First-principles data

Q: What does r2SCAN+rVV10 give for Al2InMgAsSe4 [No. 1]?
A: The volume is 25.9 Å³ per atom.